First-principles data

Cu2BeSiS4 (space group I-42m), at 300 K; r²SCAN; frequency below which heat is carried (50%) 49 cm-1; frequency below which heat is carried (90%) 160 cm-1
KGaSe2O6 (space group Pnma, #62), at 600 kelvin; r²SCAN; frequency below which heat is carried (50%) 59 cm-1; frequency below which heat is carried (90%) 188 cm-1